Simulation summary

r²SCAN+rVV10//rev-vdW-DF2 gives the reaction Mo((CH3)3CN)2Cl2* → Mo((CH3)3CN)2Cl* + Cl* on Mo(110) precovered with 9.1 NH per nm² (1.75 nm² cell) (remark: the same calculation in rev-vdW-DF2 missed its lab check on clean surfaces' barriers; the layer has a lower arrangement that the search missed; the barrier may be far too high, as the path may not begin at the reactant's lowest pose; no saddle was found on the path; the clean surface's value is doubtful) a peak energy shift ΔE_peak vs. the clean surface (proposed path, gas-referenced energies) of 2.43 eV.

optB88-vdW//rev-vdW-DF2 predicts that the dissociation of adsorbed SiH3N(CH3)2 into adsorbed SiH2N(CH3)2 and H on the Co-covered, Si-terminated CoSi2(111) surface (5.4 Co nm⁻²) (1.12 nm² cell) (remark: the same calculation in rev-vdW-DF2 missed its lab check on clean surfaces' barriers; the clean surface was searched harder than the layer; no saddle was found on the path; it binds differently on the clean surface; the clean surface's value is doubtful) has a peak energy shift ΔE_peak vs. the clean surface (proposed path, gas-referenced energies) of -2.30 eV.

RPBE//rev-vdW-DF2 predicts that the reaction O2* → 2 O* on Ru(10-15) precovered with 2.2 tmm per nm² (1.35 nm² cell, tmm: trimethylenemethane) (remark: counts from the reactant's rearranged layer; the search may have missed a lower arrangement of the layer; no saddle was found on the path; the clean surface's value is doubtful) has a peak energy shift ΔE_peak vs. the clean surface (proposed path, gas-referenced energies) of -0.12 eV.